First-principles data

We ran r²SCAN on In1 La1 Pd1 (space group No. 157) and found that its density of states within about 0.4 eV of the Fermi energy is 0.656 states/eV per atom.